Computed values

* orthorhombic Ag1 Cd3 Nb5 Ta1 (#38): DFT-LDA (remark: doubtful: it includes the strain energy of another functional's geometry) ΔH_mix relative to Ta₆Cd₃Ag (Amm2) and Nb₆Cd₃Ag (Amm2) -4.375 meV atom⁻¹